Calculated properties

Task: estimate the HSE06 on r2SCAN+rVV10 geometries result for the monoclinic polymorph of ZrO$_{2}$ (space group P21/c) (clamped to the polar phase's (001) plane at -1% biaxial strain, in its own lowest orientation) (remark: not checked against measurements).
Answer: calculated E$_{g}$ 5.33 eV

Task: estimate the DD-PBE0 result for an interstitial O2 molecule in amorphous InGaZnO4 of low density (5.53 g/cm³) (at a site beside a void where it rests at charge 0 as a triplet O2 molecule, with O bonded to no metal, and O bonded to no metal) (remark: a learned potential made the glass; not checked against measurements, and a related check on crystals missed; one site in one model; includes a lasting rearrangement of the glass).
Answer: charge-state transition level (0/2−) under the CBM 0.91 eV and charge-state transition level (−/2−) under the CBM 0.82 eV